Simulation summary

HSE gives ordered Mg0.25Zn0.75S in #12 a ρ of 4.338 g/cm^3, a mean NN distance of 2.514 Å, a unit cell dimension a of 11.99 Å, a unit-cell parameter b of 3.619 Å, a c-axis lattice parameter of 6.253 Å and a lattice parameter β (conventional cell) of 100.2 degrees.

HSE06+D3 predicts that TiP2O6F2 in #164 (under biaxial strain of +1.5% in the (0001) plane) has a calculated smallest valence-to-conduction band gap at the same k-point of 3.993 eV, an energy difference ΔE with respect to the unstrained lattice of 4.372 meV/atom and a mean in-plane normal stress in the tension-positive convention of 3.809 GPa.

r2SCAN+rVV10 gives MoTe2 in #187 (under biaxial strain of +1% in the (0001) plane) an energy difference ΔE with respect to the unstrained lattice of 2.253 meV/atom and a mean in-plane normal stress in the tension-positive convention of 1.365 GPa.

r²SCAN predicts that VInSbF6 in #143 (+2% equibiaxial strain in (0001), other strain components zero) has a largest local magnetic moment (spin contribution) of 2.366 μ_B.